DFT (LDA) predicts that a 2D sheet of γ-indium monoselenide [R3m] (1 layer) has an energy of cleavage of 0.2 J/m².

vdW-DF gives a 2D sheet of 3R-tungsten disulfide (4 layers) an energy of cleavage of 0.4 J/m².